Calculated properties

Calculations on gaseous AlH3(NEtMe2) (name: (ethyldimethylamine)trihydridoaluminium (DMEAA)) with B2GP-PLYP-D3(BJ)//ωB97X-D3(BJ) (remark: not checked against measurements) yield an ionization energy without geometry relaxation of 9.59 eV and an adiabatic IP of 8.41 eV. With PBE0-D3(BJ)//ωB97X-D3(BJ), we obtain for gaseous SnH2(NH3) (name: amminedihydridotin) (remark: not checked against measurements) an ionization energy without geometry relaxation of 7.67 eV, an adiabatic IP of 7.23 eV, an AEA (anion consists of loosely bound fragments) of 0.63 eV and a vertical electron detachment energy of the weakly bound anionic fragment complex of 1.44 eV. With B2GP-PLYP-D3(BJ)//ωB97X-D3(BJ), we obtain for gaseous CoMe(CO)3 (name: tricarbonyl(methyl)cobalt) (remark: not checked against measurements; the double hybrid and the other functionals disagree; a ground state's spin is unsure) an ionization energy without geometry relaxation of 8.58 eV and an adiabatic IP of 8.45 eV. With r2SCAN-D4//ωB97X-D3(BJ), we obtain for gaseous Hf(OMe) (name: methoxohafnium) (remark: not checked against measurements) an ionization energy without geometry relaxation of 6.22 eV and an adiabatic IP of 6.10 eV. With PBE0-D3(BJ)//ωB97X-D3(BJ), we obtain for gaseous HfH4 (name: hafnium tetrahydride) (remark: not checked against measurements) an ionization energy without geometry relaxation of 10.69 eV, an AIE (cation rearranges) of 8.85 eV, a VEA of 0.32 eV, an AEA of 0.51 eV and a VDE (anion) of 0.90 eV. With ωB97M-V//ωB97X-D3(BJ), we obtain for gaseous As(SiMe3)Cl2 (name: dichloro(trimethylsilyl)arsine) (remark: not checked against measurements) an ionization energy without geometry relaxation of 8.75 eV, an adiabatic IP of 8.22 eV, an AEA of 1.63 eV and a VDE (anion) of 3.59 eV. Calculations on gaseous Zn(NH2)2 (name: diamidozinc) with CCSD(T)//ωB97X-D3(BJ) (remark: not checked against measurements) yield an ionization energy without geometry relaxation of 9.31 eV and an adiabatic IP of 8.81 eV. Calculations on gaseous NbFCl (name: chlorofluoroniobium) with PBE0-D3(BJ)//ωB97X-D3(BJ) (remark: not checked against measurements) yield an ionization energy without geometry relaxation of 8.28 eV, an adiabatic IP of 8.09 eV and a VEA of 0.89 eV.